| Compound | Space group | System | Theory | Remark | Result |
|---|---|---|---|---|---|
| fluorinated α-Al2O3(0001), with 10.2 F per nm² | - | reaction Al* + 3 F* + SiCl4(g) → Al vacancy + AlF2Cl(g) + SiFCl3(g) at a top Al atom (originally bonded to 3 F and 3 O), in a rebuilt form of the surface, 1.37 nm² cell | HSE06-D3(BJ)//r2SCAN+rVV10 | r2SCAN+rVV10 missed its lab check on which materials etch; the surface has many rebuilt forms, and lower ones may exist | overall reaction energy, normalised to the number of atoms removed 4.28 eV |
| GaN (110) slab, free-standing, with 10 cation monolayers, taken from bulk zinc blende (F-43m) GaN | - | indices based on a 4.5 × 4.5 × 4.5 Å unit cell, 2×2 supercell, coverage of 3 HF per 57 Å² on each side | one-shot HSE06 on r2SCAN+rVV10 orbitals and geometries | not checked against measurements; sensitive to the arrangement of H; the k-mesh can miss a band edge | Eea relative to the bulk conduction-band edge (mean of both sides) 5.03 eV |
| rutile TiO2 | P42/mnm | Ni on Ti's site, charge +2, spin 1, about Cs symmetry, nucleus: Ti with 6 O at 1.81 to 2.20 Å, 2.2 Å from the atom with the most spin | r2SCAN on HSE06 geometries | a lower, rearranged state exists; the ground state is unsure | net spin within the atom's Voronoi cell -0.032 electrons |
| (-111) face of bare monoclinic ZrO2 | - | ordered monolayer of the thiol C12H23F3S (R-SH → RS* + H*, R = 12,12,12-trifluorododecyl, H* on a surface anion), coverage 4.51 molecules nm⁻², 2 per surface cell | rev-vdW-DF2 | this kind of calculation missed its lab check; such tilts were far too large; protons moved, so the layer isn't quite the equation's product | average tilt of the tails away from the perpendicular to the surface 41 ° |